{"formula": "aqueous [Ru(C10H12N2O8)(OH)]²⁻", "case": "octahedral, doublet, ligand bound by 2 amine N and 3 carboxyl O; ligand, in any protonation state: ethylenediaminetetraacetate", "xc": "B3LYP-D4/C-PCM with no outer waters", "min. Ru–O bond length (ligand carboxyl O) [angstrom]": 2.023, "length of the longest ruthenium–carboxyl oxygen bond [angstrom]": 2.118, "shortest Ru–amine N bond distance [angstrom]": 2.110, "maximum Ru–N_amine distance [angstrom]": 2.134, "Ru–OH distance [angstrom]": 1.982}